HfZrIr3Ni3 in Pmm2, 1 + 1 superlattice | DFT (PBEsol) | E_form: -0.63 eV/atom
Sr2CoGe in R3m, no. 160 | DFT (r2SCAN) | average volume per atom: 30.8 A^3/atom